## Al3In3P2N3Sb in Pmm2
DFT-HSE06 results
electronic DOS in a window of about ±0.4 eV centered on the Fermi energy: 0.162 states/eV per atom